DFT results

formula  symmetry  lab value  functional  remark  E_form [eV/atom]
Sc₂SiS  R-3m  -  HSE06  -  -1.41
CdPbAs₂  P-4m2  -  PET-OMAD-S (machine-learned potential)  -  0.09
CuInTe₂  Pmn2₁  CuInTe2 (I-42d): formation enthalpy = -107.1 kJ/mol  MS-B86bl  doubtful: it includes the strain energy of another functional's geometry  -0.22
In4BPSb4  R3m  -  r2SCAN  -  0.03